Calculated properties

| Formula | Symmetry | Case | Method | Remark | Mean phonon-defect scattering rate τ⁻¹ at a frequency of 0.5 THz [ns⁻¹] | Mean phonon-defect scattering rate τ⁻¹ at a frequency of 1 THz [ns⁻¹] | Mean phonon-defect scattering rate τ⁻¹ at a frequency of 1.5 THz [ns⁻¹] | Mean phonon-defect scattering rate τ⁻¹ at a frequency of 2 THz [ns⁻¹] | Mean phonon-defect scattering rate τ⁻¹ at a frequency of 3 THz [ns⁻¹] | Mean phonon-defect scattering rate τ⁻¹ at a frequency of 4 THz [ns⁻¹] |
|---|---|---|---|---|---|---|---|---|---|---|
| zinc-blende GaAs | F-43m | Pt on Ga's site, charge -1, no free-carrier scattering, 1e20 defects/cm³ | r²SCAN + T-matrix and Boltzmann transport | this method missed its lab check on dopants that give free carriers; the defect's scattering is probably a little low; rough, as its electronic state depends on the k-points; sensitive to a small gap between the defect's levels | 0.13 | 5.4 | 64 | 98 | 61 | 27 |